formula	symmetry	system	functional	remark	substitution energy [eV]
GaAlO2	R-3m	N substituting for O, 1 in 14	GGA-PBEsol	-	4.38
Ti6PdIn	Pm-3	Pt substituting for Pd, 1 in 4	HSE	-	-1.39
BiNiF₆ (bismuth nickel fluoride)	R-3, No. 148	manganese replacing nickel (MnNi), 1/4 substitution	MS0	doubtful: it includes the strain energy of another functional's geometry	-4.07
GeSiO₄	Pmmm, No. 47	sulfur replacing oxygen (SO) (next to 3 Ge), 1/32 substitution	GGA-PBEsol	-	6.48
SrHOBr	C2/m	N substituting for O, 1 in 8	r²SCAN	-	5.16
MgCd6Te7	Cm	Ga substituting for Cd (site 3 of 3), 1 in 12	HSE	-	1.32
CN	Pnnm, No. 58	gallium replacing nitrogen (GaN), 1/24 substitution	SevenNet-l3i5 (machine-learned potential)	-	4.23
BaP₃ (barium phosphide)	C2/m, No. 12	arsenic replacing phosphorus (AsP) (3-fold site), 1/24 substitution	r²SCAN	-	0.27
LaBiTe (lanthanum bismuth telluride)	P4/nmm, No. 129	phosphorus replacing tellurium (PTe), 1/8 substitution	PET-OMAD-S (machine-learned potential)	-	0.86
scandium vanadate (ScVO₄)	C2/c, No. 15	indium replacing vanadium (In_V), 1/4 substitution	DFT-LDA	doubtful: it includes the strain energy of another functional's geometry	7.63
Ta₂PdS₆ (tantalum palladium sulfide)	C2/m, No. 12	indium replacing palladium (InPd), 1/5 substitution	MACE-MPA-0 (machine-learned potential)	doubtful: it includes the strain energy of another functional's geometry	1.08
Hf₃TiBi₂P₂ (hafnium titanium bismuth phosphide)	P3m1, No. 156	antimony replacing bismuth (SbBi) (next to 6 Hf), 1/8 substitution	r2SCAN+SOC	doubtful: it includes the strain energy of another functional's geometry	-0.79
lithium hafnium chloride (Li₂HfCl₆)	-	selenium replacing chlorine (SeCl) in a sheet, 1/24 substitution	r²SCAN	-	3.09
CdHgZnS₃ (cadmium mercury zinc sulfide)	Pmm2, No. 25	gallium replacing zinc (GaZn) (site 2 of 2), 1/4 substitution	PET-OMat-S (machine-learned potential)	-	0.50
Ni-Zn-Al compound Ni₃ZnAl₂	P4/mmm, No. 123	lead replacing aluminum (PbAl), 1/8 substitution	r2SCAN+SOC	doubtful: it includes the strain energy of another functional's geometry	3.19
Ta-Rh-Pt compound TaRh₆Pt₅	Cmmm, No. 65	silver replacing platinum (AgPt) (site 2 of 3), 1/15 substitution	vdW-DF-C09	doubtful: it includes the strain energy of another functional's geometry	1.32
In₇GaP₄As₄	Pmm2, No. 25	selenium replacing arsenic (SeAs) (next to 4 In), 1/8 substitution	mBEEF	doubtful: it includes the strain energy of another functional's geometry	0.08
Sc-Sn compound Sc₅Sn₃	P6₃/mcm, No. 193	bismuth replacing tin (BiSn), 1/12 substitution	HSE	doubtful: it includes the strain energy of another functional's geometry	0.11
La₂CoGe₂ (lanthanum cobalt germanide)	C2/m, No. 12	yttrium replacing lanthanum (YLa) (11-fold site), 1/12 substitution	optPBE-vdW	doubtful: it includes the strain energy of another functional's geometry	0.14
Cs-In compound CsIn₃	F222, No. 22	tin replacing indium (SnIn) (6-fold site), 1/18 substitution	PET-OMAD-S (machine-learned potential)	-	0.09
YInV₂O₈ (yttrium indium vanadium oxide)	I-4m2, No. 119	molybdenum replacing vanadium (Mo_V) (site 2 of 2), 1/8 substitution	mBEEF	doubtful: it includes the strain energy of another functional's geometry	2.20
Cu₃Nb₂O₈	#2	substitutional boron on the copper site (site 1 of 2), 1 in 6	BEEF-vdW	not the ground state; doubtful: it includes the strain energy of another functional's geometry	-3.63
NbRhCu4	F-43m	V substituting for Nb, 1 in 4	r²SCAN	-	1.03
beta-W-type Nb₃In	-	palladium replacing indium (PdIn), 1/8 substitution	HSE	doubtful	-0.65
Ta-Mo compound TaMo₃	P-1, No. 2	niobium replacing molybdenum (NbMo) (site 3 of 4), 1/24 substitution	GGA-PBEsol	-	0.05
Sr₂MgCu₃As₄ (strontium magnesium copper arsenide)	C222, No. 21	gold replacing copper (AuCu) (5-fold site), 1/9 substitution	MACE-MPA-0 (machine-learned potential)	-	0.19
Zr-V-Mo compound ZrV₄Mo	F-43m, No. 216	chromium replacing vanadium (Cr_V), 1/16 substitution	MACE-MPA-0 (machine-learned potential)	-	0.05
double perovskite barium holmium niobate	-	rubidium replacing barium (RbBa), 1/8 substitution	r²SCAN	-	4.22
CsPO2H2	Pnma	N substituting for P, 1 in 8	r2SCAN+rVV10	-	5.11
In-Ga-Bi compound In₃GaBi₄	P-43m, No. 215	zinc replacing gallium (ZnGa), 1/4 substitution	DFT-LDA	doubtful: it includes the strain energy of another functional's geometry	0.11
V₆WSi (vanadium tungsten silicide)	Pm-3, No. 200	titanium replacing vanadium (Ti_V), 1/24 substitution	GGA-PBEsol	-	0.18
Ta₂Nb₄CN₅	P-6m2, No. 187	oxygen replacing nitrogen (ON) (site 1 of 3), 1/20 substitution	r2SCAN+D3(BJ)	-	-1.69